formula, system, functional, remark, net number of Hf atoms deposited per unit area per cycle at 200 °C [atoms/nm²], net number of Si atoms deposited per unit area per cycle at 200 °C [atoms/nm²]
"thermal ALD of HfSi on Si-terminated HfSi(210) (axes b < c < a) from HfCpCl3, then Si2Cl6, then H2", "doses: 10 Pa for 2 s then 100 Pa for 10 s then 100 Pa for 10 s, with 5 s purges", a mean-field microkinetic model on rev-vdW-DF2 (worse than guessing on published processes), "this model missed its lab check; the model has no sink for the precursor's carbon, so any that stays limits growth; some by-products' volatility is assumed; no growth of HfSi, with solid C favoured; that may be false, as this functional puts deposition too far uphill", 0.00, 0.00